First-principles data

YCo3B2 (No. 191)
functional: r2SCAN
magnetic moment per atom: 0.00 μ_B/atom

LiW2N4H3 (P3m1)
functional: vdW-DF3-opt2
magnetic moment per atom: 0.00 μ_B/atom

Hg3Sb2F12 (No. 5)
functional: r²SCAN+D4
magnetic moment per atom: 0.00 μ_B/atom

RaBaAu (R3m)
functional: r2SCAN
magnetic moment per atom: 0.00 μ_B/atom

Mg3B2C4N4 (No. 12)
functional: r²SCAN+rVV10
magnetic moment per atom: 0.00 μ_B/atom

HoPdHS (No. 129)
functional: r2SCAN
remark: 4f moments left out
magnetic moment per atom: 0.00 μ_B/atom

NbCr2Al (P42/mmc)
functional: PBEsol
magnetic moment per atom: 0.00 μ_B/atom

Rb2TeI2Cl4 (No. 87)
functional: r²SCAN+rVV10
magnetic moment per atom: 0.00 μ_B/atom

ThVB4 (No. 65)
functional: r2SCAN
magnetic moment per atom: 0.00 μ_B/atom

Ba2PtCl2 (No. 164)
functional: r²SCAN+D3
magnetic moment per atom: 0.00 μ_B/atom

NaCl-type strontium oxide
functional: HSE06
magnetic moment per atom: 0.00 μ_B/atom

BeCN2 (No. 42)
functional: r2SCAN
magnetic moment per atom: 0.00 μ_B/atom